Ba3MgSi2O8 (C2/c), (310) surface
functional: r²SCAN
specific surface energy: 0.90 J/m2

Nd3Fe3Sc2O12 (Ia-3d), (100) surface
functional: r²SCAN+U
remark: may be polar
specific surface energy: 1.77 J/m2

Cd₂HgS₃(133̄) surface (Cc)
functional: r²SCAN
specific surface energy: 0.39 J/m2

AlN₃Sc₄(0001) surface (P6₃/mmc)
functional: r²SCAN+rVV10
specific surface energy: 2.04 J/m2

GeSc₂Zn₁₆(022̄1) surface (R3m)
functional: r²SCAN
specific surface energy: 1.10 J/m2

AgMg2InSe4 (Pmn21), (100) surface
functional: r²SCAN
specific surface energy: 0.42 J/m2

BiOY₂(111) surface (P4/nmm)
functional: r²SCAN+rVV10
specific surface energy: 1.04 J/m2

Ca7Mg4CdO12 (P3m1), (20-21) surface
functional: r²SCAN
specific surface energy: 1.20 J/m2

NNi₃Zr₃(211) surface (Fd3̄m), spin-restricted
functional: r²SCAN
specific surface energy: 2.13 J/m2

CoMn₃Si(211) surface (P2₁3)
functional: r²SCAN
specific surface energy: 2.03 J/m2

La₄Pb₃(411) surface (I4̄3d)
functional: r²SCAN+rVV10
specific surface energy: 1.10 J/m2

ZnSb2O4 (P42/mbc), (100) surface
functional: r²SCAN
specific surface energy: 0.37 J/m2

As₂BaPd(131) surface (Cmcm)
functional: r²SCAN
specific surface energy: 0.64 J/m2

Cu2BeSnS4 (I-4), (213) surface
functional: r²SCAN
remark: may be polar
specific surface energy: 0.58 J/m2

Co₂SbSe(101̄1) surface (P6̄m2), alternative slab cut
functional: r²SCAN+rVV10
specific surface energy: 1.14 J/m2

Cu₂GeHgS₃Te(001) surface (Cm)
functional: r²SCAN
specific surface energy: 0.31 J/m2

B₄Mo₃Ti₃(111) surface (Amm2)
functional: r²SCAN
specific surface energy: 3.35 J/m2

Zr2NbB6 (P6/mmm), (11-26) surface
functional: r²SCAN
specific surface energy: 2.69 J/m2

BaCs₄I₆(213̄1) surface (R3̄c)
functional: r²SCAN
specific surface energy: 0.14 J/m2

FePTa(101) surface (Pnma), spin-restricted
functional: r²SCAN
specific surface energy: 2.78 J/m2

NaNbO3 (Pmc21), (010) surface
functional: r²SCAN+rVV10
specific surface energy: 1.10 J/m2

AlBa₃Sb₃(001) surface (Cmce)
functional: r²SCAN
specific surface energy: 0.31 J/m2

Ca₃NiPd(100) surface (P2₁/m), spin-restricted
functional: r²SCAN
specific surface energy: 0.67 J/m2

Ba₂Nb₂O₇(111) surface (C2/m)
functional: r²SCAN
specific surface energy: 0.58 J/m2